| crystal | space group | system | theory | remark | result | measured |
|---|---|---|---|---|---|---|
| Sr2N (distrontium nitride) | R-3m | - | WC | - | D(E) averaged from about 0.2 eV below to about 0.2 eV above EF 0.291 states/eV per atom; avg. Fermi velocity vF 5.116 10⁵ m/s | - |
| Ir5 La1 | P6/mmm | - | LDA | - | D(E) averaged from about 0.2 eV below to about 0.2 eV above EF 1.297 states/eV per atom | - |
| Hf1 N3 Ti2 | P-3m1 | - | TPSS | - | D(E) averaged from about 0.2 eV below to about 0.2 eV above EF 0.357 states/eV per atom | - |
| Mo1 S2 Te2 V1 | P3m1 | - | r2SCAN+rVV10 | - | D(E) averaged from about 0.2 eV below to about 0.2 eV above EF 0.154 states/eV per atom; spin polarization near the Fermi level -42.17 %; maximum local spin moment 0.949 Bohr magnetons | - |
| Co1 Cu1 | P3m1 | - | LDA | - | D(E) averaged from about 0.2 eV below to about 0.2 eV above EF 0.629 states/eV per atom; avg. Fermi velocity vF 4.166 10⁵ m/s; spin polarization near the Fermi level -44.74 %; maximum local spin moment 1.623 Bohr magnetons | - |
| B2 ScCu | Pm-3m | - | r²SCAN | - | D(E) averaged from about 0.2 eV below to about 0.2 eV above EF 0.633 states/eV per atom; isotropic shear modulus μ (Hill approximation) 43.68 GPa; polycrystalline Young's modulus (Hill) 113.8 GPa; stiffness matrix element C11 142.2 GPa; stiffness matrix element C12 73.22 GPa; stiffness matrix element C44 51.15 GPa | - |
| Zr2Ti3N5 | R-3m | at 4.5 GPa | GGA-PBE | - | D(E) averaged from about 0.2 eV below to about 0.2 eV above EF 0.385 states/eV per atom | - |
| ordered NiGe0.5Si0.5 | Pmc21 | +2.25% shear deformation between [010] and [001] | RPBE | - | D(E) averaged from about 0.2 eV below to about 0.2 eV above EF 0.318 states/eV per atom; ΔE vs. the undeformed cell 2.164 meV per atom; shear stress τ 2.356 GPa | - |
| Pt1 Sn8 Zn1 | C222 | - | r²SCAN | - | D(E) averaged from about 0.2 eV below to about 0.2 eV above EF 0.403 states/eV per atom | - |
| B4 Co2 Fe1 Pt1 | Pm | - | r²SCAN | doubtful | D(E) averaged from about 0.2 eV below to about 0.2 eV above EF 0.215 states/eV per atom | - |
| Mn1 Pt1 Sb1 | F-43m | - | GGA-PBE | - | D(E) averaged from about 0.2 eV below to about 0.2 eV above EF 0.306 states/eV per atom; avg. Fermi velocity vF 7.041 10⁵ m/s; spin polarization near the Fermi level 65.22 %; maximum local spin moment 3.873 Bohr magnetons | ordered moment 4.02 μB (half-Heusler, for Mn, spin moment only, XMCD sum rules) |
| Pd1 Pt1 Si2 | Pmn21 | -1% biaxial strain parallel to (010) | GGA-PBEsol | - | D(E) averaged from about 0.2 eV below to about 0.2 eV above EF 0.256 states/eV per atom; ΔE vs. the undeformed cell 2.800 meV per atom; mean biaxial stress (tension positive) -2.842 GPa | - |